DFT results

thermal atomic layer deposition of Ru on Ru(0001) from RuCl₄ and (CH₃)₂NNH₂, with RuCl₄ dosed first, doses: 10 Pa for 2 s then 100 Pa for 10 s, with 5 s purges / a mean-field microkinetic model on rev-vdW-DF2 (worse than guessing on published processes) (remark: this model missed its lab check; by-products leave only because the model's crowding weakens their binding; unlimited, CVD-like growth from an endless supply of gas) / net Ru growth per cycle (300 °C) 2.1 atoms/nm²